First-principles data

oxygen vacancy (V_O) in a-InGaZnO4, structure 1, 168 atoms per cell | DD-PBE0 + transition-state theory with r²SCAN prefactors (remark: a learned potential made the glass; not checked against measurements; the highest saddle's energy is only estimated) | log₁₀(D / cm² s⁻¹) in charge state +2 at 100 °C -23.0 | log₁₀(D / cm² s⁻¹) in charge state +2 at 200 °C -18.4 | log₁₀(D / cm² s⁻¹) in charge state +2 at 300 °C -15.4 | log₁₀(D / cm² s⁻¹) in charge state +2 at 400 °C -13.3